First-principles data

time-dependent r2SCAN run on Mn2SiO4 (Pnma) finished: main peak of electron energy loss by TDDFT = 23.2 eV
time-dependent r2SCAN run on tetragonal LaAgAl6 (P4/mmm) finished: main peak of electron energy loss by TDDFT = 14.1 eV
time-dependent r2SCAN run on NaFe2Mo2O8(OH)·H2O (Cm) finished: main peak of electron energy loss by TDDFT = 21.9 eV
time-dependent r2SCAN run on monoclinic Gd5Te7 (C2/m) finished: main peak of electron energy loss by TDDFT = 15.8 eV
time-dependent r2SCAN run on orthorhombic rhodium monoarsenide (Pnma) finished: main peak of electron energy loss by TDDFT = 23.4 eV
time-dependent r2SCAN run on tetragonal Ta3Si4 (I4/mmm) finished: main peak of electron energy loss by TDDFT = 20.8 eV
time-dependent r2SCAN run on monoclinic Cu2Al2SeS3 (C2) finished: main peak of electron energy loss by TDDFT = 18.8 eV
time-dependent r2SCAN run on 6H-perovskite Ba3MgIr2O9 finished: main peak of electron energy loss by TDDFT = 27.6 eV
time-dependent r2SCAN run on tetragonal Pt5ZnAs (P4/mmm) finished: main peak of electron energy loss by TDDFT = 28.8 eV
time-dependent r2SCAN run on triclinic La11V4O26 (P-1) finished: main peak of electron energy loss by TDDFT = 30.2 eV
time-dependent r2SCAN run on MnTiSe4 (P-3m1) finished: main peak of electron energy loss by TDDFT = 19.9 eV
time-dependent r2SCAN run on monoclinic Ca2FeIrO6 (P2_1/c) finished: main peak of electron energy loss by TDDFT = 35.8 eV